Simulation summary

PBEsol+DMFT run on SrMnSb2 (P4/nmm), +1.5% biaxial strain in the (001) plane, other dimensions held finished: largest persistent d-electron local moment in the paramagnet = 4.701 μ_B, highest instantaneous on-site magnetic moment of the d electrons = 4.735 μ_B
PBEsol+DMFT run on Mn2ZnC (#166) finished: largest persistent d-electron local moment in the paramagnet = 1.851 μ_B, highest instantaneous on-site magnetic moment of the d electrons = 2.559 μ_B
PBEsol+DMFT run on MgMnCu4Al2 (#123), fixed MgMnCu4Zn2 cell finished: largest persistent d-electron local moment in the paramagnet = 3.317 μ_B, highest instantaneous on-site magnetic moment of the d electrons = 3.498 μ_B
PBEsol+DMFT run on Cr2O (#60), fixed Cr2N cell finished: largest persistent d-electron local moment in the paramagnet = 0.742 μ_B, highest instantaneous on-site magnetic moment of the d electrons = 2.230 μ_B, mass enhancement factor = 1.828
PBEsol+DMFT run on Nb2Co3Al3 (#99) finished: largest persistent d-electron local moment in the paramagnet = 0.227 μ_B, highest instantaneous on-site magnetic moment of the d electrons = 1.736 μ_B, mass enhancement factor = 1.376
PBEsol+DMFT run on MnNbO3 (#148) finished: largest persistent d-electron local moment in the paramagnet = 4.781 μ_B, highest instantaneous on-site magnetic moment of the d electrons = 4.806 μ_B
PBEsol+DMFT run on Ni2AuZn (#139) finished: largest persistent d-electron local moment in the paramagnet = 0.179 μ_B, highest instantaneous on-site magnetic moment of the d electrons = 0.966 μ_B, mass enhancement factor = 1.813
PBEsol+DMFT run on ε-niobium mononitride (#194), optimized at 1.5 GPa from an initial P63/mmc cell finished: largest persistent d-electron local moment in the paramagnet = 0.140 μ_B, highest instantaneous on-site magnetic moment of the d electrons = 1.593 μ_B, mass enhancement factor = 1.128
PBEsol+DMFT run on CaPdO3 (#186) finished: largest persistent d-electron local moment in the paramagnet = 0.010 μ_B, highest instantaneous on-site magnetic moment of the d electrons = 1.104 μ_B
PBEsol+DMFT run on Mo2Co5Rh (#38), +1% biaxial strain parallel to (010) finished: largest persistent d-electron local moment in the paramagnet = 0.303 μ_B, highest instantaneous on-site magnetic moment of the d electrons = 1.777 μ_B, mass enhancement factor = 1.550
PBEsol+DMFT run on Co2PdFe4 (#107), -0.8% biaxial strain parallel to (110) finished: largest persistent d-electron local moment in the paramagnet = 2.471 μ_B, highest instantaneous on-site magnetic moment of the d electrons = 2.727 μ_B
PBEsol+DMFT run on MnCoAl (#107), fixed MnCoGa cell finished: largest persistent d-electron local moment in the paramagnet = 2.820 μ_B, highest instantaneous on-site magnetic moment of the d electrons = 3.152 μ_B
PBEsol+DMFT run on FeNi2S4 (#12), fixed FeV2S4 cell finished: largest persistent d-electron local moment in the paramagnet = 0.670 μ_B, highest instantaneous on-site magnetic moment of the d electrons = 1.770 μ_B, mass enhancement factor = 1.552
PBEsol+DMFT run on niobium ditelluride (NbTe2) (#42) finished: largest persistent d-electron local moment in the paramagnet = 0.289 μ_B, highest instantaneous on-site magnetic moment of the d electrons = 1.760 μ_B, mass enhancement factor = 1.189
PBEsol+DMFT run on TiAg (#123) finished: largest persistent d-electron local moment in the paramagnet = 0.445 μ_B, highest instantaneous on-site magnetic moment of the d electrons = 1.738 μ_B, mass enhancement factor = 1.399
PBEsol+DMFT run on copper iron sulfide (CuFeS2) (#82), uniaxially strained by +4.5% along [001], zero transverse strain finished: largest persistent d-electron local moment in the paramagnet = 2.665 μ_B, highest instantaneous on-site magnetic moment of the d electrons = 2.938 μ_B
PBEsol+DMFT run on C10H14FeN4O12 (P-1), at 4 GPa finished: largest persistent d-electron local moment in the paramagnet = 3.848 μ_B, highest instantaneous on-site magnetic moment of the d electrons = 3.873 μ_B
PBEsol+DMFT run on CoPtNi2Ge2 (#99), fixed PdPtNi2Ge2 cell finished: largest persistent d-electron local moment in the paramagnet = 0.621 μ_B, highest instantaneous on-site magnetic moment of the d electrons = 1.509 μ_B, mass enhancement factor = 1.857
PBEsol+DMFT run on MnTaMoIr (#129) finished: largest persistent d-electron local moment in the paramagnet = 2.856 μ_B, highest instantaneous on-site magnetic moment of the d electrons = 3.204 μ_B
PBEsol+DMFT run on Ru2CoSn (#216) finished: largest persistent d-electron local moment in the paramagnet = 1.196 μ_B, highest instantaneous on-site magnetic moment of the d electrons = 1.683 μ_B, mass enhancement factor = 3.091
PBEsol+DMFT run on RhMoO5 (Amm2), at 2 GPa finished: largest persistent d-electron local moment in the paramagnet = 0.166 μ_B, highest instantaneous on-site magnetic moment of the d electrons = 1.547 μ_B, mass enhancement factor = 1.126
PBEsol+DMFT run on Mo2SSe3 (#31) finished: largest persistent d-electron local moment in the paramagnet = 0.000 μ_B, highest instantaneous on-site magnetic moment of the d electrons = 1.732 μ_B, mass enhancement factor = 1.060
PBEsol+DMFT run on CoNiAl6 (#160) finished: largest persistent d-electron local moment in the paramagnet = 0.680 μ_B, highest instantaneous on-site magnetic moment of the d electrons = 1.530 μ_B, mass enhancement factor = 1.607
PBEsol+DMFT run on La2Ni17 (#166), fixed La2Fe17 cell finished: largest persistent d-electron local moment in the paramagnet = 0.326 μ_B, highest instantaneous on-site magnetic moment of the d electrons = 1.034 μ_B, mass enhancement factor = 2.135